Calculated properties

Crystal	Symmetry	Case	Functional	Result
Ba2SbTaO6	R-3	at a pressure of 6 GPa	r²SCAN	lowest optical phonon at the zone centre (negative if imaginary) -33.90 cm⁻¹
BaSn	Cmcm	-	PBEsol	calculated band gap 0.00 eV
Ba3ZrTi2O9	Pmm2	+1% isotropic strain within the (010) plane	r²SCAN	volume 13.9 Å³ per atom
Zr4TiIn5	P4/mmm	-	PBEsol	formation energy -0.35 eV per atom